When SrH2 in P4/nmm (temperature: 300, doping: 20) is calculated with a relaxation time of 10 fs in r2SCAN with spin-orbit coupling, the peak power factor with electrons at 300 K for 10 fs is 11.7 μW/(cm K²) and the peak power factor with holes at 300 K for 10 fs is 5.5 μW/(cm K²).
We ran a relaxation time of 10 fs in r2SCAN with spin-orbit coupling on trigonal NaLiZn₂Bi₂ in #164 (temperature: 300, doping: 20) and found that its peak power factor with electrons at 300 K for 10 fs is 19.6 μW/(cm K²) and its peak power factor with holes at 300 K for 10 fs is 29.8 μW/(cm K²).
We ran a relaxation time of 10 fs in r2SCAN with spin-orbit coupling on tetragonal cadmium diarsenide in #98 (temperature: 300, doping: 18) and found that its peak power factor with electrons at 300 K for 10 fs is 5.0 μW/(cm K²) and its peak power factor with holes at 300 K for 10 fs is 12.3 μW/(cm K²).
We ran a relaxation time of 10 fs in r2SCAN on rhombohedral KNa₂Cu₃P₂ in #166 (temperature: 300, doping: 20) and found that its peak power factor with electrons at 300 K for 10 fs is 19.1 μW/(cm K²) and its peak power factor with holes at 300 K for 10 fs is 6.9 μW/(cm K²).
We ran a relaxation time of 10 fs in r2SCAN on ZnGaBS4 in I-4 (temperature: 300, doping: 19) and found that its peak power factor with electrons at 300 K for 10 fs is 6.1 μW/(cm K²) and its peak power factor with holes at 300 K for 10 fs is 26.4 μW/(cm K²).
When defect chalcopyrite zinc gallium sulfide (temperature: 300, doping: 19) is calculated with a relaxation time of 10 fs in r2SCAN, the peak power factor with electrons at 300 K for 10 fs is 2.0 μW/(cm K²) and the peak power factor with holes at 300 K for 10 fs is 26.5 μW/(cm K²).
When SbAsTe3 in P-3m1 (temperature: 300, doping: 18) is calculated with a relaxation time of 10 fs in r2SCAN, the peak power factor with electrons at 300 K for 10 fs is 39.3 μW/(cm K²) and the peak power factor with holes at 300 K for 10 fs is 10.9 μW/(cm K²).
We ran a relaxation time of 10 fs in r2SCAN on tetragonal ZnAuPS₄ in #82 (temperature: 300, doping: 19) and found that its peak power factor with electrons at 300 K for 10 fs is 2.2 μW/(cm K²) and its peak power factor with holes at 300 K for 10 fs is 19.8 μW/(cm K²).
When cubic CaAuSb in #216 (temperature: 300, doping: 20) is calculated with a relaxation time of 10 fs in r2SCAN with spin-orbit coupling, the peak power factor with electrons at 300 K for 10 fs is 63.3 μW/(cm K²).
When cubic Cs₂TlSbBr₆ in #225 (temperature: 300, doping: 18) is calculated with a relaxation time of 10 fs in r2SCAN with spin-orbit coupling, the peak power factor with electrons at 300 K for 10 fs is 1.6 μW/(cm K²) and the peak power factor with holes at 300 K for 10 fs is 1.4 μW/(cm K²).
When PtI2 in C2/m (temperature: 300, doping: 19) is calculated with a relaxation time of 10 fs in r2SCAN with spin-orbit coupling, the peak power factor with electrons at 300 K for 10 fs is 21.3 μW/(cm K²) and the peak power factor with holes at 300 K for 10 fs is 12.2 μW/(cm K²).
When NaCaBi in P63/mmc (temperature: 300, doping: 20) is calculated with a relaxation time of 10 fs in PBE with spin-orbit coupling, the peak power factor with electrons at 300 K for 10 fs is 13.6 μW/(cm K²) and the peak power factor with holes at 300 K for 10 fs is 8.5 μW/(cm K²).